Relaxed structures from a DFT study of the aqueous equilibrium [Cd(C3H4N2)(H2O)5]²⁺ + C3H4N2 ⇌ [Cd(C3H4N2)2(H2O)4]²⁺ + H2O; ligand, in any protonation state: pyrazole

They can include metastable forms and fragments. Learned potentials proposed many of the starting structures.

A dissolved species (6 C, 1 Cd, 16 H, 4 N and 4 O atoms, charge +2, singlet), relaxed in B3LYP-D4 in a continuum of water:
31
pbc="F F F"
Cd -0.012 -0.444 -0.784
C -2.653 2.992 -0.015
C -1.815 3.234 1.069
C -0.852 2.209 1.015
N -1.091 1.405 -0.027
N -2.182 1.892 -0.638
H -3.535 3.512 -0.383
H -1.892 4.039 1.795
H -0.006 2.013 1.672
C 2.763 -0.189 1.051
C 3.285 -0.632 2.281
C 2.298 -1.457 2.811
N 1.282 -1.472 1.924
N 1.547 -0.71 0.85
H 3.202 0.475 0.308
H 4.247 -0.387 2.724
H 2.244 -2.025 3.737
O 1.394 0.769 -2.258
O 0.747 -2.36 -1.944
O -1.302 -1.955 0.61
O -1.786 -0.419 -2.407
H -2.539 1.416 -1.468
H 0.388 -1.964 1.973
H 1.607 0.269 -3.063
H 0.976 1.587 -2.573
H 1.188 -2.983 -1.343
H 0.029 -2.868 -2.355
H -1.565 -2.785 0.179
H -2.129 -1.561 0.932
H -1.466 -0.41 -3.324
H -2.371 -1.192 -2.351

A dissolved species (6 C, 1 Cd, 18 H, 4 N and 5 O atoms, charge +2, singlet), relaxed in B3LYP-D4 in a continuum of water:
34
pbc="F F F"
Cd 0.046 -0.014 -0.149
C -2.497 3.477 -0.725
C -3.425 2.785 0.047
C -2.786 1.576 0.379
N -1.56 1.541 -0.154
N -1.401 2.698 -0.818
H -2.535 4.453 -1.206
H -4.423 3.111 0.33
H -3.148 0.737 0.971
C 2.764 -3.179 1.093
C 3.344 -3.024 -0.162
C 2.593 -2.01 -0.784
N 1.627 -1.583 0.037
N 1.745 -2.301 1.168
H 2.997 -3.841 1.925
H 4.192 -3.569 -0.569
H 2.701 -1.572 -1.774
O -1.757 -1.762 -0.433
O -0.202 -0.597 -2.537
O 1.272 1.76 -1.413
O -0.511 -0.824 2.171
O 1.448 1.395 1.415
H 0.901 1.96 1.983
H -0.947 -1.218 -2.47
H -1.413 -1.175 2.231
H 1.758 1.459 -2.197
H -2.62 -1.405 -0.167
H -0.465 -0.123 2.841
H 1.946 0.835 2.032
H -1.62 -2.53 0.144
H -0.518 2.871 -1.302
H -0.541 0.146 -3.06
H 1.087 -2.124 1.932
H 1.949 2.046 -0.779

A dissolved species (6 C, 1 Cd, 14 H, 4 N and 3 O atoms, charge +2, singlet), relaxed in B3LYP-D4 in a continuum of water:
28
pbc="F F F"
Cd 0.084 -0.496 -0.034
C 3.232 1.533 -2.209
C 2.296 1.635 -3.234
C 1.139 1.016 -2.73
N 1.361 0.571 -1.487
N 2.632 0.892 -1.188
H 4.266 1.864 -2.133
H 2.434 2.094 -4.21
H 0.167 0.871 -3.197
C -3.423 0.306 2.382
C -2.521 0.441 3.433
C -1.258 0.218 2.858
N -1.389 -0.035 1.549
N -2.705 0.022 1.278
H -4.507 0.389 2.339
H -2.748 0.67 4.471
H -0.272 0.226 3.318
O 0.427 -2.775 -0.152
O 2.014 -0.337 1.4
O -1.851 -0.653 -1.457
H 3.006 0.641 -0.271
H -3.025 -0.146 0.323
H 0.592 -3.082 -1.06
H -0.341 -3.285 0.153
H 2.307 -1.205 1.722
H 1.845 0.187 2.2
H -1.818 -0.031 -2.202
H -1.944 -1.53 -1.864

A dissolved species (6 C, 1 Cd, 18 H, 4 N and 5 O atoms, charge +2, singlet), relaxed in B3LYP-D4 in a continuum of water:
34
pbc="F F F"
Cd -0.147 -0.076 -0.017
C 2.512 -3.493 0.452
C 2.584 -3.48 -0.937
C 1.782 -2.392 -1.33
N 1.264 -1.791 -0.253
N 1.714 -2.469 0.816
H 2.964 -4.144 1.198
H 3.139 -4.162 -1.576
H 1.556 -2.018 -2.326
C -1.954 3.877 -0.233
C -2.734 3.459 0.841
C -2.322 2.137 1.093
N -1.361 1.783 0.232
N -1.15 2.847 -0.561
H -1.914 4.818 -0.779
H -3.494 4.031 1.367
H -2.668 1.432 1.846
O 0.391 -0.48 2.432
O -1.325 -0.789 -2.072
O 0.769 1.228 -1.957
O 1.818 1.342 0.916
O -1.987 -1.412 0.895
H 1.737 1.288 -1.99
H 2.68 1.099 0.543
H -1.372 -1.755 -2.152
H -1.653 -2.1 1.492
H -0.329 -0.321 3.061
H 1.436 -2.16 1.75
H 0.511 0.747 -2.759
H -2.251 -0.496 -2.077
H -0.449 2.775 -1.303
H 0.985 0.289 2.504
H 1.709 2.281 0.698
H -2.441 -1.896 0.187

A dissolved species with 12 outer waters (6 C, 1 Cd, 40 H, 4 N and 16 O atoms, charge +2, singlet), relaxed in B3LYP-D4 in a continuum of water:
67
pbc="F F F"
Cd 0.58 0.669 -0.104
C -1.957 3.802 1.799
C -0.731 4.236 2.294
C 0.217 3.394 1.681
N -0.392 2.517 0.876
N -1.708 2.775 0.962
H -2.974 4.147 1.977
H -0.55 5.046 2.995
H 1.3 3.375 1.789
C 3.593 0.137 1.162
C 4.305 -0.019 2.367
C 3.348 0.149 3.363
N 2.171 0.386 2.75
N 2.302 0.382 1.413
H 3.949 0.084 0.135
H 5.365 -0.223 2.494
H 3.419 0.118 4.449
O 1.977 2.164 -1.27
O 1.312 -1.467 -0.973
O -0.781 -0.669 1.328
O -0.926 0.536 -1.926
H -2.382 2.23 0.396
H 1.243 0.541 3.184
H 2.321 1.787 -2.115
H 1.38 2.897 -1.552
H 1.265 -2.068 -0.193
H 0.603 -1.788 -1.583
H -0.272 -1.509 1.42
H -1.68 -0.92 0.994
H -0.583 1.033 -2.713
H -0.971 -0.409 -2.217
O -2.592 -3.493 -1.076
H -2.196 -3.977 -0.308
H -3.23 -4.1 -1.481
O 0.776 -2.934 1.301
H 0.066 -3.622 1.298
H 1.355 -3.135 2.051
O -3.273 1.152 -0.759
H -3.948 1.528 -1.343
H -2.479 0.973 -1.328
O 0.136 3.983 -2.259
H 0.001 3.339 -2.989
H -0.653 3.895 -1.701
O -0.814 -2.105 -2.547
H -0.746 -2.432 -3.456
H -1.475 -2.682 -2.082
O -0.503 0.609 3.723
H -0.757 0.176 2.872
H -0.825 1.52 3.651
O -1.473 -4.464 1.219
H -2.045 -3.972 1.866
H -1.523 -5.399 1.47
O -3.283 -1.296 0.471
H -3.448 -0.453 -0.013
H -3.159 -2.001 -0.204
O 0.147 1.853 -4.041
H -0.205 1.718 -4.934
H 1.08 1.53 -4.054
O -3.051 -2.865 2.767
H -2.519 -2.392 3.426
H -3.234 -2.199 2.069
O 2.741 1.05 -3.669
H 3.062 0.161 -3.357
H 3.483 1.458 -4.139
O 3.524 -1.275 -2.554
H 3.557 -2.057 -3.125
H 2.76 -1.428 -1.945

A dissolved species with 12 outer waters (6 C, 1 Cd, 42 H, 4 N and 17 O atoms, charge +2, singlet), relaxed in B3LYP-D4 in a continuum of water:
70
pbc="F F F"
Cd 0.392 0.602 -0.618
C 3.297 -2.636 0.118
C 3.057 -2.933 -1.222
C 2.148 -1.947 -1.647
N 1.859 -1.119 -0.635
N 2.562 -1.551 0.426
H 3.929 -3.115 0.863
H 3.486 -3.742 -1.808
H 1.692 -1.799 -2.622
C -1.81 4.269 -1.556
C -2.674 3.91 -0.525
C -2.123 2.73 0.012
N -1.008 2.4 -0.648
N -0.834 3.34 -1.591
H -1.817 5.106 -2.252
H -3.573 4.431 -0.206
H -2.477 2.107 0.831
O 2.496 -0.04 2.76
O -0.857 -0.45 -2.387
O 1.51 1.862 -2.366
O 1.888 1.854 0.838
O -0.982 -0.288 1.039
H 2.444 1.879 -2.056
H 2.692 1.954 0.265
H -1.097 -1.369 -2.106
H -0.678 -1.141 1.45
H 1.743 -0.231 3.363
H 2.51 -1.051 1.34
H 1.472 1.297 -3.174
H -1.718 0.021 -2.468
H -0.018 3.267 -2.203
H 2.235 0.753 2.243
H 1.554 2.751 0.993
H -1.85 -0.503 0.611
O -2.801 -3.253 3.185
H -3.317 -2.436 2.963
H -3.204 -3.959 2.656
O -0.297 -2.533 2.38
H 0.071 -2.06 3.158
H -1.19 -2.848 2.674
O -1.812 0.699 3.418
H -1.474 0.515 2.505
H -1.856 1.664 3.496
O -3.366 0.741 -2.382
H -3.453 1.691 -2.2
H -3.992 0.558 -3.099
O 0.95 0.088 -4.377
H 0.219 -0.194 -3.776
H 0.512 0.465 -5.155
O -3.316 -1.008 -0.173
H -2.867 -1.773 -0.603
H -3.448 -0.358 -0.897
O 0.352 -0.719 4.387
H -0.434 -0.147 4.214
H 0.421 -0.807 5.349
O 0.093 -4.113 0.181
H 0.986 -4.067 -0.195
H 0.123 -3.56 0.996
O 5.676 3.942 -1.147
H 5.613 4.556 -0.398
H 5.525 4.496 -1.93
O 3.895 1.883 -0.979
H 4.55 2.624 -1.038
H 4.414 1.065 -0.969
O -1.684 -2.866 -1.433
H -2.019 -3.527 -2.058
H -1.026 -3.343 -0.858
O -4.042 -0.888 2.547
H -3.87 -0.882 1.581
H -3.386 -0.262 2.917
